Calculated properties

According to PBE0@PBE, Ge7Si6Sn (R3) (-1.6% (0001) biaxial strain) has a calculated band gap Eg of 1.59 eV.
At the GLLB-SC level, CdS3SeZn3 (P3m1) (+1.5% (0001) biaxial strain) shows a calculated band gap Eg of 2.58 eV.
At the GGA-PBE level, BrClLi6O2 (P4/mmm) (+3.6% [001] uniaxial strain, lateral dimensions fixed) shows a calculated band gap Eg of 4.38 eV.
At the GGA-PBEsol level, BCuO2 (P2_1/c) shows a calculated band gap Eg of 1.59 eV.